Computed values

Q: What does r²SCAN give for triclinic C6H18Cl4N2Pd (space group P-1)?
A: The r²SCAN bandgap excluding SOC is 1.60 eV.

Q: What does r²SCAN give for triclinic C18H8B2N4O4 (space group P-1)?
A: The r²SCAN bandgap excluding SOC is 0.54 eV.

Task: estimate the r²SCAN result for tetragonal Cu2BiYO2Se2 (space group P4mm).
Answer: r²SCAN bandgap excluding SOC 0.81 eV

Q: What does r²SCAN give for trigonal SnScTlCl6 (space group P312)?
A: The r²SCAN bandgap excluding SOC is 3.15 eV.